At the HSE06 ΔSCF on r2SCAN+rVV10 geometries level, a Zn atom (in C2H5Zn; bonded to C, and to O of the surface) of the adsorbed product of the step ZnEt2 → ZnEt* + Et* on clean (10-10) surface of wurtzite ZnO (coverage = 0.75/nm2) (remark: its lab check passed, but had no case like this; its calibration, in a metal, may not carry over; the product may have lower forms) shows an E_B(Zn 2p3/2) (adsorbate-free surface E_vac = 0, calibrated to one experimental line) of 1027.66 eV.